Simulation summary

* Rb4Ge(P2S6)2 in C2/c, on the r2SCAN+rVV10 structure: r²SCAN0 computed E$_{gap}$ 4.07 eV [measured: Rb4Ge(P2S6)2 (monoclinic): band gap 3.0 eV]
* Al$_2$W$_3$O$_{12}$ in Pbcn, orthorhombic: PBE+D3 (remark: D3 may have made this false) formation energy -2.41 eV atom⁻¹